Within PBEsol, Cu2ZnSnO4 [P-3m1] (-1.5% biaxial strain in the (0001) plane, other dimensions held) is found to have a density of states within about 0.2 eV of the Fermi level of 0.551 states/eV per atom, an energy relative to the unstrained cell of 4.831 meV/atom and a mean in-plane stress, positive in tension of -3.435 GPa. WCr₃N₄ [P-6m2] (-2.4% equibiaxial strain in (11-20)) was studied in PBE (remark: doubtful), where its density of states within about 0.2 eV of the Fermi level equals 0.648 states/eV per atom, its energy relative to the unstrained cell equals 25.68 meV/atom and its mean in-plane stress, positive in tension equals -19.84 GPa. Ta₃TiC₄ [Pm-3m] was studied in PBE, where its density of states within about 0.2 eV of the Fermi level equals 0.304 states/eV per atom. VReTe₄ [P-6m2] (under an applied pressure of 0.5 GPa) was studied in LDA, where its density of states within about 0.2 eV of the Fermi level equals 0.693 states/eV per atom, its spin polarisation near the Fermi level equals -31.97 % and its largest spin moment on one atom equals 0.909 μB. Within PBEsol, SnSi₂CGe₂ [I-4m2] (+1.6% biaxial (001) strain at constant perpendicular cell length) (remark: doubtful) is found to have a density of states within about 0.2 eV of the Fermi level of 0.303 states/eV per atom and an energy relative to the unstrained cell of 4.579 meV/atom. Sn₂CdSeTe₂ [P3m1] was studied in PBE (remark: doubtful), where its density of states within about 0.2 eV of the Fermi level equals 0.058 states/eV per atom. Pb₂SnTiS₆ [Pmm2] was studied in LDA, where its density of states within about 0.2 eV of the Fermi level equals 0.129 states/eV per atom. Within PBE, Al [Fm-3m] is found to have a density of states within about 0.2 eV of the Fermi level of 0.389 states/eV per atom, a mean Fermi velocity of 15.00 10⁵ m/s, a shear modulus (Hill average) of 32.34 GPa, a Young's modulus (Hill average) of 85.32 GPa, an elastic constant C11 of 115.2 GPa and an elastic constant C12 of 60.30 GPa. When Al (Fm-3m) is measured, the shear modulus is 25 GPa (approximate), the Young's modulus is 69 GPa (bulk), the C11 is 108 GPa (fcc, single crystal, 298 K) and the C12 is 61 GPa (fcc, single crystal). Within PBE, Au₂CuClBr₂ [P3m1] (at the lattice parameters of Ag₂CuClBr₂) (remark: doubtful) is found to have a density of states within about 0.2 eV of the Fermi level of 0.299 states/eV per atom. Within revPBE, 3R-NbS₂ is found to have a density of states within about 0.2 eV of the Fermi level of 0.862 states/eV per atom and a mean Fermi velocity of 2.472 10⁵ m/s. Within PBE, ZnRuAs₂ [R3m] is found to have a density of states within about 0.2 eV of the Fermi level of 0.735 states/eV per atom and a mean Fermi velocity of 3.751 10⁵ m/s. Within r2SCAN, AuAg₃ [Cmmm] is found to have a density of states within about 0.2 eV of the Fermi level of 0.257 states/eV per atom. Within PBE, Pt₆GeSi₂ [P-6] is found to have a density of states within about 0.2 eV of the Fermi level of 0.203 states/eV per atom. Within PBE, a 2D slab of VS₂ (remark: doubtful) is found to have a density of states within about 0.2 eV of the Fermi level of 0.671 states/eV per atom and a largest spin moment on one atom of 0.293 μB. Within PBE, TiTe [Fm-3m] (remark: not the ground state) is found to have a density of states within about 0.2 eV of the Fermi level of 1.788 states/eV per atom, a spin polarisation near the Fermi level of 64.95 %, a largest spin moment on one atom of 0.945 μB and an energy relative to the NiAs type structure of 275.5 meV/atom. Within PBE, HfVRe [Imma] (+1.5% [001]/[100] shear strain) is found to have a density of states within about 0.2 eV of the Fermi level of 0.499 states/eV per atom. Within WC, Ag3Au3Sn2 [Pm] is found to have a density of states within about 0.2 eV of the Fermi level of 0.276 states/eV per atom. ordered Hf₀.₂₅Zr₀.₇₅C [Pm-3m] (+1.2% equibiaxial strain in (110)) was studied in PBEsol, where its density of states within about 0.2 eV of the Fermi level equals 0.147 states/eV per atom, its energy relative to the unstrained cell equals 5.753 meV/atom and its mean in-plane stress, positive in tension equals 6.032 GPa. Within LDA, PdCoSi₄ [P4/mmm] (+2.25% biaxial (001) strain at constant perpendicular cell length) is found to have a density of states within about 0.2 eV of the Fermi level of 0.238 states/eV per atom. Within GFN1-xTB (tight binding), Si2CGe [Pmm2] is found to have a density of states within about 0.2 eV of the Fermi level of 0.111 states/eV per atom. VTiC2 [R-3m] was studied in PBEsol, where its density of states within about 0.2 eV of the Fermi level equals 0.421 states/eV per atom and its mean Fermi velocity equals 4.047 10⁵ m/s. Mo₂Al [I4/mmm] was studied in WC, where its density of states within about 0.2 eV of the Fermi level equals 0.823 states/eV per atom and its mean Fermi velocity equals 3.314 10⁵ m/s. Within r2SCAN, Cu6SnSb [Pmm2] (+3% uniaxial strain along [001]) is found to have a density of states within about 0.2 eV of the Fermi level of 0.216 states/eV per atom. CuCdSn₂O₆ [R3] was studied in r2SCAN, where its density of states within about 0.2 eV of the Fermi level equals 0.352 states/eV per atom, its spin polarisation near the Fermi level equals -100 % and its largest spin moment on one atom equals 0.672 μB. SrSbP [P4/nmm] (+1.6% equibiaxial strain in (001)) was studied in PBEsol (remark: doubtful: the k-mesh, or the interpolation on it, may be too coarse), where its density of states within about 0.2 eV of the Fermi level equals 0.104 states/eV per atom. Within vdW-DF-cx, GaB₃N₂Sb₂ [Pmm2] is found to have a density of states within about 0.2 eV of the Fermi level of 0.171 states/eV per atom. CuAl2 [P-3m1] (on the lattice of NiAl2) was studied in PBEsol, where its density of states within about 0.2 eV of the Fermi level equals 0.258 states/eV per atom and its mean Fermi velocity equals 9.405 10⁵ m/s. Within r2SCAN, CsCl-type MgAu is found to have a density of states within about 0.2 eV of the Fermi level of 0.258 states/eV per atom and a mean Fermi velocity of 13.66 10⁵ m/s. Within r2SCAN+rVV10, WVP₂I₂ [P-6m2] is found to have a density of states within about 0.2 eV of the Fermi level of 0.996 states/eV per atom. Within PBEsol, rock-salt ZrN is found to have a density of states within about 0.2 eV of the Fermi level of 0.328 states/eV per atom and a mean Fermi velocity of 10.32 10⁵ m/s. ordered Ta₀.₅Nb₀.₅C [R-3m] was studied in r2SCAN, where its density of states within about 0.2 eV of the Fermi level equals 0.322 states/eV per atom and its mean Fermi velocity equals 7.857 10⁵ m/s. Within PBEsol, LaNiAsO [P4/nmm] (under an applied pressure of 4 GPa) is found to have a density of states within about 0.2 eV of the Fermi level of 0.412 states/eV per atom.